DFT results

Formula; System; Method; Remark; Trap energy E_T − E_V for the +2/+1 transition, with respect to the a-In2O3 valence band [eV]
V_In + 3 H near the a-HfO2/a-In2O3 interface; d_int = 3.0 Å (in a-In2O3, from interface #1); DFT-HSE06; "one site in one model; one charge is only metastable; the glass itself may hold the carrier; this method missed its lab check"; 2.13